r2SCAN predicts that LaIrPt2Si (lanthanum iridium platinum silicide) [P4mm] has a r2SCAN electron-phonon resistivity at room temperature in the lowest-resistivity direction of 10.60 μΩ-cm, a resistivity ratio of the least conductive to the most conductive direction at the r2SCAN level of 1.46, a r2SCAN electron-phonon resistivity at 77 K in the Ziman approximation of 2.45 μΩ-cm, a phonon-limited (1/ρ)(dρ/dT) at room temperature from r2SCAN of 0.360 % per K, a Drude scattering time τ at room temperature of 34.2 fs and a plasma energy ħω_p (r2SCAN) of 3.27 eV.
Boltzmann equation in PET-OMat, on a structure that the potential relaxed and DFT didn't gives Ba4Mn3O10 [Cmce] (temperature: 300) a MLIP-BTE ⟨κ_lat⟩ at room temperature of 2.04 W/mK, a highest principal lattice thermal conductivity at room temperature from the Peierls–Boltzmann equation with a machine-learned force field of 2.31 W/mK, a phonon thermal conductivity κph in the direction where it is lowest, from the Boltzmann equation with an ML potential at room temperature of 1.68 W/mK, a ratio of maximum to minimum directional lattice thermal conductivity at room temperature from the Boltzmann transport equation with a machine learning interatomic potential of 1.37, a direction-averaged LTC in the isotopically pure limit at room temperature (MLP-based phonon BTE) of 2.04 W/mK and an average fractional linewidth Γ/ω at room temperature from the phonon BTE with an ML potential of 2.75 %.
r2SCAN+rVV10 gives BaLa2Au2ZnSb4 [I-42d] a ΔHf of -0.9 eV/atom.
r2SCAN, quasi-harmonic to first order predicts that YAl(BO3)2 [R-3] has a direction-averaged linear expansion coefficient αL(300 K) computed with the r2SCAN functional of 4.5 10⁻⁶/K, a r2SCAN average linear TEC in the range 300–1000 K of 6.0 10⁻⁶/K, a mode-averaged Grüneisen parameter at room temperature calculated with the r²SCAN functional of 0.90 and a thermal pressure coefficient αK_T at room temperature calculated with r²SCAN of 2.32 MPa/K.